HSE06 on r²SCAN geometries predicts that an O atom (bonded to 2 In and 1 Zn at 1.99 to 2.11 Å) in amorphous In-Zn oxide (In:Zn = 2:1) (defect-free, quenched sample 2) (remark: such values missed their lab check; a learned potential made the glass) has a ¹⁷O quadrupolar coupling constant C_Q of 5.60 MHz.
rev-vdW-DF2 gives the reaction CH3NC(CH3)NC* → CH2NC(CH3)NC* + H* on Rh(111) (remark: not checked against measurements) a reaction energy with each species adsorbed separately of -0.20 eV.